NbTa5Te12 (C2/m) / r2SCAN+rVV10 / calculated bandgap energy: 0.0 eV
Ga5RuHf (P4/mmm) / r²SCAN / calculated bandgap energy: 0.0 eV